Li2IrSb in F-43m was studied in HSE06, where its volume equals 14.8 Å³ per atom. Within Stillinger-Weber (force field), Cd2HgZnS4 in R3m (+2% uniaxial strain along [1-100]) is found to have a volume of 23.7 Å³ per atom.